Simulation summary

Sr3VO6 [Cmc2_1] by r²SCAN -> modulus of elasticity in shear 28 GPa, E 74 GPa